Simulation summary

Task: estimate the r2SCAN + defect scattering theory result for Ag replacing Al (Ag_Al) in tetragonal CuAl2 (No. 140) (remark: not checked against measurements).
Answer: Δρ_0,avg/c in the dilute limit 4.07 μΩ cm per at.%, residual resistivity increase per at.% of defects along [100], dilute limit 4.28 μΩ cm per at.% and residual resistivity increase per at.% of defects along [001], dilute limit 3.66 μΩ cm per at.%

Q: What does PBEsol + Boltzmann transport with a constant mean free path give for orthorhombic Y3Ag3Ga8 (No. 71) (r2SCAN-relaxed structure, a < b < c) (remark: not checked against measurements)?
A: The transverse orbital magnetoresistance Δρ/ρ at Bλ = 100 T nm (averaged over three axes) is 3.7 %, the transverse orbital magnetoresistance Δρ/ρ at Bλ = 1000 T nm (averaged over three axes) is 78 %, the orbital Δρ/ρ (B ∥ I, three-axis average, Bℓ = 100 T nm) is 1.7 % and the orbital Δρ/ρ (B ∥ I, three-axis average, Bℓ = 1000 T nm) is 27 %.

Task: estimate the a collision-limit estimate on r2SCAN-D4//PBE0-D3(BJ) result for the gas-phase reaction AuMe(vtms) → AuMe + SiMe3(vinyl) (vtms: vinyltrimethylsilane) (remark: not checked against measurements).
Answer: log10 k_∞ (s⁻¹), upper bound, 200 °C 3.1, log10 k_∞ (s⁻¹), upper bound, 300 °C 5.7 and log10 k_∞ (s⁻¹), upper bound, 400 °C 7.5

Q: What does LAK on r2SCAN geometries give for an H atom (neighbours Ga at 1.66 Å (which has 3 O), In at 1.92 Å (5 O); nearest O at 2.65 and 2.83 Å) at an O vacancy holding one H (charge +1; as H on metal; the missing O was bonded to 2 In and 1 Ga; nearest metals Ga at 2.0 Å, In at 2.1 Å, In at 2.7 Å, Ga at 3.0 Å and Zn at 3.3 Å) in a-InGaZnO4 (low density, 5.53 g/cc) (remark: such values missed their lab check, which had only other elements; a learned potential made the glass)?
A: The quadrupolar coupling C_Q(²H) is 0.069 MHz and the quadrupole asymmetry parameter η is 0.37.